tetragonal Mn3Co4Sb (I4/mmm) | DFT (r2SCAN) | absorption of a small sphere in water (400 to 700 nm) 7.8 μm²/μm³ | absorption of a small sphere in water (700 to 1350 nm) 7.4 μm²/μm³
rhombohedral Li3Ce3HfS8 (R-3m) | DFT (r2SCAN) | electron density of states mass 0.75 m_e | effective density of conduction states at 300 K 1.6e+19 per cm³ | distance to the next conduction band of its spin 0.25 eV | hole density of states mass 25 m_e | effective density of valence states at 300 K 3.2e+21 per cm³ | distance to the next valence band of its spin 0.02 eV
triclinic Rb4SnGeSe6 (P1) | r²SCAN+rVV10 | electron mass (at 10° from c) 0.81 m_e | electron mass (at 12° from [11−1]) 2.0 m_e | electron mass (at 12° from [1−10]) 3.2 m_e
monoclinic Hg2P3Cl (C2/c) | DFT (r2SCAN) | elastic constant (C11) 95.3 GPa | elastic constant (C12) 61.3 GPa | elastic constant (C13) 38.4 GPa | elastic constant (C22) 95.4 GPa | elastic constant (C23) 36.8 GPa | elastic constant (C33) 71.6 GPa